First-principles data

* ZnSbO3F in Immm: HSE06 calculated minimum direct band gap 3.08 eV, calculated SOC-corrected band gap 3.09 eV
* MgAuScO3 in P2_1/m: HSE06 calculated minimum direct band gap 2.97 eV, calculated SOC-corrected band gap 2.72 eV
* WMo2Se6 in Cmcm: HSE06 calculated minimum direct band gap 1.58 eV, calculated SOC-corrected band gap 1.55 eV
* K2ZnZrSeS3 in Cm: HSE06 calculated minimum direct band gap 1.97 eV, calculated SOC-corrected band gap 1.96 eV